Calculated properties

1. pristine Si0.5Ge0.5(100) with tilted dimers in a p(2×2) arrangement, reaction SiH4 → SiH3* + H*, A = 1.22 nm² per cell: r2SCAN+rVV10 (remark: one random arrangement of the alloy) length of the new Si-Ge bond in the product 2.37 angstrom, length of the new H-Si bond in the product 1.49 angstrom
2. (2×1) phase of H-covered Ge(001), reaction Si2H6(g) + H* → SiH3* + SiH4(g) (exchange with a surface group; the two bonds swap partners) at a surface Ge atom, A = 2.56 nm² per surface cell: r2SCAN+rVV10 Si-Ge bond length of the newly formed bond in the product 2.37 angstrom